Ba2AgAuAs2 (space group P-6m2), (11-20) surface, 6.8 Å film
functional: r²SCAN+SOC
remark: doubtful: the gap is so narrow that the bands may be crossed or inverted
theoretical band gap: 0.13 eV